When Zr5Ge3 in P63/mcm, hexagonal (ε_[0001] = +3%, uniaxial) is calculated with GGA-PBEsol, the DOS within ~0.4 eV of EF is 0.571 states/eV per atom and the uniaxial stress (tension positive) is 6.368 GPa. We ran PW91 on LiSbTe2 in R-3m, rhombohedral and found that its electron band mass is 0.15 mₑ. We ran GGA-PBEsol on AuPdSn2 in P-3m1 and found that its ρ_calc is 10.73 g cm⁻³, its mean NN distance is 2.749 Å, its unit cell dimension a is 4.165 Å, its lattice parameter c is 5.569 Å and its mean bond length between the Pd site and its 8 nearest neighbours is 2.749 Å. When Nb5C2N3 in R-3m, rhombohedral (under biaxial strain of +1% in the (10-10) plane) is calculated with GGA-PBE, the lattice parameter c is 39.19 Å, the ρ_calc is 7.897 g cm⁻³, the mean NN distance is 2.205 Å, the minimum distance from C to its nearest neighbors is 2.181 Å, the maximum first-shell C–neighbour separation r_max is 2.197 Å and the εzz (z normal to the (10-10) plane) is -0.743 %. When IrMgBa2O6 in Fm-3m, cubic is calculated with GGA-PBE (remark: not the ground state), the DOS within ~0.2 eV of EF is 0.334 states/eV per atom, the degree of spin polarisation around EF is 21.94 % and the highest spin magnetic moment among all atomic sites is 1.307 μ_B. We ran GGA-PBEsol on KRbAl2Ge2O8 in P3 and found that its atomic volume is 15.9 Å3/atom. We ran GGA-PBE on Ni3Pt2Co4Fe5 in P4mm, tetragonal (+3% strain along the [001] axis, no transverse cell relaxation) (remark: doubtful) and found that its total energy per atom referenced to zero strain is 7.210 meV/atom. When Sn3S2Se in P-3m1, trigonal (at the lattice parameters of Pb3S2Se) is calculated with MACE-MPA-0 (machine-learned potential), the single-crystal elastic constant C44 is 26.24 GPa, the Voigt-Reuss-Hill Poisson ratio ν_VRH is 0.263, the polycrystalline longitudinal elastic wave velocity vl is 3.578 km/s, the shear sound speed (polycrystalline) is 2.030 km/s and the Debye temperature ΘD from the average sound velocity is 220.6 K. We ran r2SCAN+rVV10 on Mo3W2Nb in Cmm2, orthorhombic (under biaxial strain of +1.5% in the (010) plane) and found that its DOS within ~0.2 eV of EF is 0.472 states/eV per atom. We ran GGA-PBEsol on ordered In1.5Al0.5O3 in R3, rhombohedral (under biaxial strain of -1.2% in the (0001) plane) and found that its unit cell dimension a is 5.269 Å, its lattice parameter c is 14.22 Å, its ρ_calc is 6.812 g cm⁻³, its mean NN distance is 1.984 Å, its minimum distance from O to its nearest neighbors is 1.906 Å and its maximum first-shell O–neighbour separation r_max is 2.268 Å. When BiCuO3 in R-3c, rhombohedral is calculated with r²SCAN (remark: doubtful), the DOS within ~0.2 eV of EF is 0.367 states/eV per atom. We ran LDA on TiHf2N3 in P-3m1, trigonal and found that its DOS within ~0.4 eV of EF is 0.344 states/eV per atom. We ran LDA on HfO2 in P42/nmc, tetragonal (under biaxial strain of -2.4% in the (001) plane) and found that its total energy per atom referenced to zero strain is 25.28 meV/atom and its mean in-plane stress (negative in compression) is -16.61 GPa. When MoNbO5 in Amm2, orthorhombic (ε_[001] = -1.5%, uniaxial) is calculated with r²SCAN, the magnetic moment per atom is 0.13 μB per atom. When PbGa4 in P4/nbm is calculated with r2SCAN+rVV10 (remark: doubtful: it includes the strain energy of another functional's geometry), the E_form is 0.14 eV/atom. When chalcopyrite NaPN2 in I-42d (-2.4% biaxial strain in the (001) plane, other dimensions held) is calculated with GGA-PBEsol, the electron band mass is 0.77 mₑ. We ran PET-MAD-S 1.6 (machine-learned potential) on Pd2GeIn in C222, orthorhombic (under an applied pressure of 5 GPa) and found that its atomic volume is 16.6 Å3/atom. We ran GGA-PBEsol on SiGe2 in P-3m1, trigonal and found that its atomic volume is 21.8 Å3/atom. We ran PBE+D3 on PbSnO3 in R32 (remark: doubtful) and found that its electron band mass is 0.68 mₑ. We ran PET-OMat-S+D3(BJ) (machine-learned potential) on Sr3SbCl3 in Pm-3m, cubic and found that its G_Hill is 18.81 GPa, its Hill-averaged Young's modulus is 46.49 GPa, its single-crystal elastic constant C11 is 76.28 GPa, its single-crystal elastic constant C12 is 5.89 GPa, its single-crystal elastic constant C44 is 12.02 GPa and its Voigt-Reuss-Hill Poisson ratio ν_VRH is 0.236. We ran r2SCAN+SOC on PbSiC2 in P-4m2, tetragonal and found that its calculated minimum direct band gap is 1.143 eV. When CoZrHfP in P21/m, monoclinic (ε_[100] = -2.25%, uniaxial) is calculated with PET-OMat-S (machine-learned potential), the total energy per atom referenced to zero strain is 5.023 meV/atom and the uniaxial stress (tension positive) is -4.380 GPa. When Al2InBP4 in P3m1, trigonal (ε_[0001] = -0.75%, uniaxial) is calculated with r²SCAN, the total energy per atom referenced to zero strain is 0.733 meV/atom and the uniaxial stress (tension positive) is -1.560 GPa. We ran r²SCAN on an isolated sheet of ordered InTe0.5Se0.5 (both in-plane lattice constants changed by +0.75%) and found that its mean NN distance is 2.755 Å, its height difference Δz between the highest and lowest atoms is 5.387 Å, its minimum distance from Se to its nearest neighbors is 2.699 Å and its maximum first-shell Se–neighbour separation r_max is 2.699 Å.